Computed values

Formula & Symmetry & Theory & Density of states within about 0.2 eV of the Fermi energy [states/eV per atom] \\
\hline
Cr2CoB2 & Immm & LDA & 0.710 \\